[r2SCAN meta-GGA] LaAuSb₂ [P4/nmm], on the lattice of LaCoSb2: D(E) averaged from about 0.2 eV below to about 0.2 eV above E_F = 0.330 states/eV per atom
[rSCAN] MoSn₂ [I4/mcm]: D(E) averaged from about 0.2 eV below to about 0.2 eV above E_F = 0.429 states/eV per atom
[DFT-LDA] GeTe [P6₃/mmc]: D(E) averaged from about 0.2 eV below to about 0.2 eV above E_F = 0.174 states/eV per atom, Fermi-surface average of v_F = 6.149 10⁵ m/s
[HSE06 hybrid DFT] Ta₂P₃ [P-6m2], on the lattice of Mo2P3: D(E) averaged from about 0.2 eV below to about 0.2 eV above E_F = 0.371 states/eV per atom
[HSE06 hybrid DFT] SnCd₃SSe₃ [R3m], on the lattice of SnGe3SSe3: D(E) averaged from about 0.2 eV below to about 0.2 eV above E_F = 0.084 states/eV per atom
[DFT-LDA] Mo₂CuAl [P4/mmm], on the lattice of Ti2CuAl: D(E) averaged from about 0.2 eV below to about 0.2 eV above E_F = 0.508 states/eV per atom, Fermi-surface average of v_F = 5.211 10⁵ m/s
[DFT (PBEsol)] Fe₂AlSi [P4/mmm], -3.6% biaxial strain in the (100) plane, other dimensions held: D(E) averaged from about 0.2 eV below to about 0.2 eV above E_F = 0.783 states/eV per atom, Fermi-surface average of v_F = 3.056 10⁵ m/s, strain energy per atom = 50.59 meV per atom, half-trace of the in-plane stress tensor (compression negative) = -22.77 GPa
[rVV10] Y₃C₂ [R-3m]: D(E) averaged from about 0.2 eV below to about 0.2 eV above E_F = 0.372 states/eV per atom, C11 = 157.0 GPa, C12 = 45.26 GPa, C13 = 12.45 GPa, C33 = 84.77 GPa, C44 = 0.02 GPa
[r2SCAN meta-GGA] Ti₂N [R-3m], on the lattice of Hf2N: D(E) averaged from about 0.2 eV below to about 0.2 eV above E_F = 0.912 states/eV per atom, Fermi-surface average of v_F = 2.685 10⁵ m/s
[r2SCAN+D3(BJ)-ATM] Y₂LuInO [P4/mmm]: D(E) averaged from about 0.2 eV below to about 0.2 eV above E_F = 0.607 states/eV per atom
[HISS] InAl3N2As2 [P3m1], on the lattice of GaAl3N2As2: D(E) averaged from about 0.2 eV below to about 0.2 eV above E_F = 0.027 states/eV per atom
[vdW-DF2] VTa₃CN₃ [P3m1]: D(E) averaged from about 0.2 eV below to about 0.2 eV above E_F = 0.469 states/eV per atom
[DFT-LDA] Ti₃MoSi₂ [Fmm2]: D(E) averaged from about 0.2 eV below to about 0.2 eV above E_F = 0.734 states/eV per atom
[rSCAN] Zr₂PtSi₂ [P4/mbm]: D(E) averaged from about 0.2 eV below to about 0.2 eV above E_F = 0.434 states/eV per atom
[DFT-LDA] CoPt₂Al₄ [R-3m], +2.4% biaxial strain in the (0001) plane: D(E) averaged from about 0.2 eV below to about 0.2 eV above E_F = 0.206 states/eV per atom
[HSEsol+SOC] Zr₃TiN [Pm-3m]: D(E) averaged from about 0.2 eV below to about 0.2 eV above E_F = 0.769 states/eV per atom, Hill shear modulus = 93.22 GPa, aggregate Young's modulus Y (VRH) = 233.3 GPa, C11 = 266.5 GPa, C12 = 101.1 GPa, C44 = 101.0 GPa